First-principles data

NiTcF6 in P-31c by r²SCAN+U -> ferromagnetic stabilization energy at fixed geometry -23.3 meV per magnetic atom, Δ(E_AFM − EFM) per +1% volumetric strain 2.26 meV per magnetic atom, ferromagnetic moment size normalised to that in the antiparallel configuration 1.02, excess volume ΔV/V of the FM configuration over the antiparallel configuration 1.16 %, magnitude of the change in the energy difference between parallel and antiparallel spin configurations on 1% volume expansion 2.26 meV per magnetic atom, unsigned relative volume change to equalize the energies of the two spin orders 9.3 %
WFeAl4 in F222 by r2SCAN -> ferromagnetic stabilization energy at fixed geometry 132.9 meV per magnetic atom, Δ(E_AFM − EFM) per +1% volumetric strain -2.61 meV per magnetic atom, excess volume ΔV/V of the FM configuration over the antiparallel configuration -0.34 %, ferromagnetic moment size normalised to that in the antiparallel configuration 1.06
F6MnPd in Fm-3m by r²SCAN+U -> ferromagnetic stabilization energy at fixed geometry 72.6 meV per magnetic atom, Δ(E_AFM − EFM) per +1% volumetric strain -2.61 meV per magnetic atom, excess volume ΔV/V of the FM configuration over the antiparallel configuration -0.75 %, ferromagnetic moment size normalised to that in the antiparallel configuration 1.03
cubic perovskite F3KNi by r²SCAN+U -> ferromagnetic stabilization energy at fixed geometry -72.4 meV per magnetic atom, Δ(E_AFM − EFM) per +1% volumetric strain 2.32 meV per magnetic atom, excess volume ΔV/V of the FM configuration over the antiparallel configuration 0.65 %, ferromagnetic moment size normalised to that in the antiparallel configuration 1.02, relative decrease in the AFM stabilization energy for a 1% volume expansion 3.2 %, energy of the ferromagnetic state relative to the antiferromagnetic state at the same geometry 72 meV per magnetic atom
L12 FeNi3 in Pm-3m by r2SCAN -> ferromagnetic stabilization energy at fixed geometry 111.6 meV per magnetic atom, Δ(E_AFM − EFM) per +1% volumetric strain 0.35 meV per magnetic atom, excess volume ΔV/V of the FM configuration over the antiparallel configuration 0.24 %, ferromagnetic moment size normalised to that in the antiparallel configuration 1.45
CaCu5-type Co5Y by r2SCAN -> ferromagnetic stabilization energy at fixed geometry 97.8 meV per magnetic atom, Δ(E_AFM − EFM) per +1% volumetric strain -2.40 meV per magnetic atom, excess volume ΔV/V of the FM configuration over the antiparallel configuration -1.57 %, ferromagnetic moment size normalised to that in the antiparallel configuration 1.07
Cl3CrNa in Cc by r²SCAN+rVV10 -> ferromagnetic stabilization energy at fixed geometry 10.7 meV per magnetic atom, Δ(E_AFM − EFM) per +1% volumetric strain -0.64 meV per magnetic atom, excess volume ΔV/V of the FM configuration over the antiparallel configuration -0.26 %, ferromagnetic moment size normalised to that in the antiparallel configuration 1.00
Cl6CsTc in R-3 by r²SCAN+rVV10 -> ferromagnetic stabilization energy at fixed geometry 36.2 meV per magnetic atom, Δ(E_AFM − EFM) per +1% volumetric strain -0.44 meV per magnetic atom, excess volume ΔV/V of the FM configuration over the antiparallel configuration -0.18 %, ferromagnetic moment size normalised to that in the antiparallel configuration 1.01